| formula | symmetry | case | method | surface energy per unit area [J/m2] |
|---|---|---|---|---|
| LaScPt2Ge2 | P-3m1, #164 | (10-10) slab, 15.1 Å slab | DFT (PBEsol) | 1.80 |